compound, space group, case, functional, remark, defect formation energy [eV]
monoclinic Cd₆SSe₄Te, No. 8, "neutral point defect Te_Se (site 1 of 4), 36-atom simulation cell, with respect to the elemental phases", HSE06, doubtful: it includes the strain energy of another functional's geometry, 0.51
MgY2Pd3Al4, P-4m2, "neutral Pd vacancy (8-fold site), 40-atom cell, from the pure elements", HSE06, doubtful: it includes the strain energy of another functional's geometry, 2.87
cubic Ti₃Ge, No. 223, "neutral point defect Va_Ge, germanium-rich, 32 atoms/cell", r²SCAN, -, 4.52
trigonal ordered Hf₀.₈Ti₀.₂S₂, No. 164, "neutral point defect Va_Hf (site 1 of 2), 45-atom simulation cell, with respect to the elemental phases", r2SCAN+D3(BJ)+SOC, doubtful: it includes the strain energy of another functional's geometry, 7.99
tetragonal Ba₂MgAu₄Si₃, No. 115, "neutral point defect Va_Si (4-fold site), 40-atom simulation cell, with respect to the elemental phases", PBEsol, -, 1.33
cubic Y₆Al₂N, No. 225, "neutral point defect Va_N, 36-atom simulation cell, with respect to the elemental phases", PET-OMat-S (machine-learned potential), -, 3.87
hexagonal CoAl₃, No. 194, "neutral point defect Al_Co, aluminum-rich, 32 atoms/cell", HSE06, doubtful: it includes the strain energy of another functional's geometry, 2.65
triclinic TiSn₃S₅Se₃, No. 1, "neutral point defect Va_Se (site 2 of 3), 24-atom simulation cell, with respect to the elemental phases", r2SCAN+D3(BJ), -, 1.59